Computed values

In experiments on NbSi2 (P6222), the plasma energy is 2.3 eV (optical).
Task: estimate the r2SCAN+rVV10, from the optical spectrum result for hexagonal niobium disilicide.
Answer: free-carrier plasma frequency ω_p 3.45 eV

Q: What does r2SCAN, from the optical spectrum give for BaPo₅Sb₂ (P4/mmm)?
A: The free-carrier plasma frequency ω_p is 7.75 eV.

Q: What does r2SCAN, from the optical spectrum give for CaPt2Zn2 (I4/mmm)?
A: The free-carrier plasma frequency ω_p is 5.51 eV.

Q: What does r2SCAN, from the optical spectrum give for InMg₂ (I4₁/amd)?
A: The free-carrier plasma frequency ω_p is 6.65 eV.

Q: What does r2SCAN, from the optical spectrum give for LiPd (R3̄m) (wavelength: 633, thickness: 10)?
A: The free-carrier plasma frequency ω_p is 6.28 eV.

Q: What does r2SCAN, from the optical spectrum give for S₂SeZr₂ (Cc)?
A: The free-carrier plasma frequency ω_p is 3.69 eV.

Q: What does r2SCAN, from the optical spectrum give for In₃SiTeZr (P4/nmm)?
A: The free-carrier plasma frequency ω_p is 4.41 eV.

Task: estimate the r2SCAN+rVV10, from the optical spectrum result for HfRbSe₂ (R3̄m).
Answer: free-carrier plasma frequency ω_p 3.69 eV